crystal	symmetry	theory	cell volume per atom [A^3/atom]
cubic ordered Si<sub>0.375</sub>Ge<sub>0.625</sub>	P-43m, #215	PET-OMat-S (machine-learned potential)	22.4